{"compound": "GaAlGe", "system": "(110) film, about 11 Å thick (on the ordered crystal's own axes), with Cd for the outermost Al", "method": "PBEsol", "mean distance to the nearest neighbour [Å]": 2.667, "height between the outermost atoms [Å]": 9.369, "distance from a replaced site to the nearest atom of the rest of the film [Å]": 2.776}